Computed values

We ran TM on the nickel aluminum silicide Ni$_{9}$Al$_{2}$Si (P4/mmm) (at 3 GPa) and found that its average volume per atom is 10.5 A^3/atom.
We ran PET-OMat-S (machine-learned potential) on SrCu (R-3m) and found that its average volume per atom is 31.0 A^3/atom.
We ran GGA-PBEsol on HfZrRh4 (F-43m) and found that its average volume per atom is 16.0 A^3/atom.
We ran r2SCAN meta-GGA on CGe$_{10}$Si (Cm) (at 4 GPa) and found that its average volume per atom is 19.6 A^3/atom.